Calculated properties

hybrid DFT (HSE06) predicts that a (11-20)-oriented LuLiTe₂ surface (space group R-3m, no. 166) (18.9 Å thin film) has a surface energy of 0.60 J/m2. Measurements on BeS (F-43m) find a band gap of 5.5 eV. hybrid DFT (HSE06) gives BeS (space group P42/mnm) a theoretical band gap of 4.28 eV. SevenNet-l3i5+D3(BJ) (machine-learned potential) predicts that a gallium substitutional on tin in kesterite-type SnZnCu₂Se₄ (1-in-4 replacement) has a substitution energy of -0.44 eV. DFT (PBEsol) predicts that a (11-20)-oriented TlPbCsCl₆ surface (space group P312, no. 149) (14.4 Å thin film) has an electron affinity of 4.89 eV. DFT (r2SCAN) predicts that the (100) surface of LuMn2Ge2 (space group I4/mmm) (7.7 Å film) (remark: doubtful) has a surface energy of 1.52 J/m2. r2SCAN+D3(BJ)-ATM gives a lanthanum substitutional on barium in CuPtBa (space group P-6m2, no. 187) (1-in-8 replacement) a density of states within about 0.4 eV of the Fermi level of 0.395 states/eV per atom. hybrid DFT (HSE06) gives GaMoTa₂ (space group P4/mmm, no. 123) a theoretical band gap of 0.00 eV. r2SCAN+rVV10 gives a neutral niobium vacancy in Nb₂PdS₆ (space group C2/m, no. 12) (27-atom supercell, referenced to the pure elements) a formation energy of 6.90 eV. DFT (PBEsol) gives a (11-20)-oriented Sn₆Cu₅Au surface (space group R-3, no. 148) (7.2 Å thin film) a surface energy of 0.94 J/m2. DFT (PBEsol) predicts that AlNiPtMg (space group F-43m, no. 216) has a lowest optical phonon at the zone centre (negative if imaginary) of 130.6 cm⁻¹. hybrid DFT (HSE06) predicts that a rhenium substitutional on antimony in SnSb₂Te₄ (space group R-3m, no. 166) (1-in-8 replacement) has a theoretical gap between filled and empty levels of 0.000 eV. DFT (r2SCAN) predicts that Co substituting for Ge in Ti5Ge3 (space group P63/mcm) (1 in 12) has a density of states within about 0.4 eV of the Fermi level of 0.745 states/eV per atom. DFT (r2SCAN) gives a thallium substitutional on indium (4-fold site) in brownmillerite In₂Ba₂O₅ (1-in-8 replacement) a lattice constant a of 16.85 Å, a lattice constant b of 6.124 Å, a lattice constant c of 5.985 Å, a mean distance from the doped site to its 4 nearest neighbours of 2.161 Å and a change in volume per atom of 0.407 %. DFT (r2SCAN) predicts that a (010)-oriented Cu₂GeS₃ surface (space group Fdd2, no. 43) (11.2 Å thin film) has an ionization potential of 5.17 eV. DFT (r2SCAN) gives RbSbS2 (space group P-1) a theoretical widest gap near the Fermi level of 1.979 eV and a theoretical gap between filled and empty levels of 1.979 eV. MGGAC predicts that a tungsten substitutional on molybdenum in PdMoHf₂ (space group P4/mmm, no. 123) (1-in-8 replacement) has a density of states within about 0.4 eV of the Fermi level of 0.644 states/eV per atom. hybrid DFT (HSE06) gives a cadmium substitutional on copper in Cu₂SiS₃ (space group Cmc2₁, no. 36) (1-in-12 replacement) a lattice constant a of 6.453 Å, a lattice constant b of 11.04 Å, a lattice constant c of 6.166 Å, a mean distance from the doped site to its 4 nearest neighbours of 2.534 Å and a change in volume per atom of 2.454 %. OFR2 predicts that ScFeSi (space group P-62m) has a magnetic moment of 0.09 μB/atom. DFT (PBEsol) predicts that Ti3Ni3Ge2Si (space group P-62m) has a lowest optical phonon at the zone centre (negative if imaginary) of 94.04 cm⁻¹. r2SCAN+rVV10 predicts that a (10-11)-oriented NiRh₄Si₂ surface (space group R-3m, no. 166) (10.3 Å thin film) has a magnetic moment of 0.25 μB/atom. DFT (r2SCAN) gives a neutral silver vacancy (site 7 of 7) in GaAg₁₄Ge (space group Amm2, no. 38) (32-atom host supercell) a density of states within about 0.4 eV of the Fermi level of 0.287 states/eV per atom. hybrid DFT (HSE06) gives Co₂IrNb (space group P4/mmm, no. 123) a density of states within about 0.4 eV of the Fermi level of 0.353 states/eV per atom. AM05 predicts that ZrTi2Fe3 (space group P4/mmm) (remark: doubtful) has a density of states within about 0.4 eV of the Fermi level of 0.598 states/eV per atom. DD-RSH-CAM gives a neutral hydrogen vacancy (1-fold site) in AlK₂H₅ (space group P4/mmm, no. 123) (32-atom host supercell) a theoretical widest gap near the Fermi level of 2.490 eV, a theoretical gap between filled and empty levels of 2.406 eV, a net spin moment of the cell of 1 μB and a largest spin moment on one atom of 0.034 μB.